We ran HSE06 hybrid DFT on orthorhombic Mg2AlSbN4 (Pmn21) and found that its E_form is -0.67 eV per atom.
We ran HSE06 hybrid DFT on monoclinic ordered Sn0.5Ge0.5O2 (P2/c) and found that its E_form is -1.65 eV per atom.
When β-NaAlO2 is calculated with r2SCAN meta-GGA, the E_form is -2.81 eV per atom. Measurements on it find a formation enthalpy of -1133 kJ/mol (298 K).
We ran r2SCAN meta-GGA on Ba2Ni3N2 (Aea2) (no spin) and found that its E_form is -0.49 eV per atom.
When post-perovskite CaSnO3 is calculated with r2SCAN+rVV10, the E_form is -2.55 eV per atom.
When cubic In26RuN27 (F-43m) is calculated with HSE06 hybrid DFT, the E_form is 0.13 eV per atom.
We ran rev-vdW-DF2 on rhombohedral Sb2Te3 and found that its E_form is -0.12 eV per atom. When it is measured, the formation enthalpy is -57 kJ/mol (trigonal).
We ran r2SCAN+rVV10 on La2SnI8 (C2/m) and found that its E_form is -1.41 eV per atom.
We ran r2SCAN+rVV10 on orthorhombic Cd3TeS2 (Fdd2) and found that its E_form is -0.67 eV per atom.
We ran r2SCAN meta-GGA on orthorhombic V2Mn3Ga (Cmmm) and found that its E_form is -0.28 eV per atom.
When monoclinic Ti2CoSi2 (C2/m) is calculated with r2SCAN meta-GGA, the E_form is -0.75 eV per atom.
When Cu2CdSiTeSe3 (Cm) is calculated with HSE06 hybrid DFT, the E_form is -0.46 eV per atom.
We ran r2SCAN meta-GGA on tetragonal AgCuCdSnSe4 (I-4) and found that its E_form is -0.44 eV per atom.
When tetragonal ordered Ta0.625Nb0.375 (P4/mmm) is calculated with r2SCAN meta-GGA, the E_form is 0.00 eV per atom.
We ran HSEsol on PbMg7Cd16Se16S8 (Pm) and found that its E_form is -0.93 eV per atom.
When orthorhombic Sr2Ni9Zn (Cmmm) is calculated with r2SCAN meta-GGA, the E_form is -0.02 eV per atom.
We ran r2SCAN meta-GGA on Zr4NbGa3 (I4/mcm) and found that its E_form is -0.58 eV per atom.
When Sr3WN3 (P63/m) is calculated with r2SCAN meta-GGA, the E_form is -0.97 eV per atom.
We ran r2SCAN+rVV10 on CdGaAsS (R3m) and found that its E_form is -0.60 eV per atom.
When Ba2CdSe3 (Pnma) is calculated with r2SCAN meta-GGA, the E_form is -1.86 eV per atom.
We ran r2SCAN meta-GGA on monoclinic CaLaGa3O7 (P21) and found that its E_form is -2.67 eV per atom.
When triclinic AgCu3Ga4Te8 (P1) is calculated with r2SCAN+rVV10, the E_form is -0.31 eV per atom.
We ran r2SCAN+rVV10 on monoclinic OsVTe3 (P21/m) and found that its E_form is -0.09 eV per atom.
We ran r2SCANh on monoclinic Sn7WO16 (C2) and found that its E_form is -1.83 eV per atom.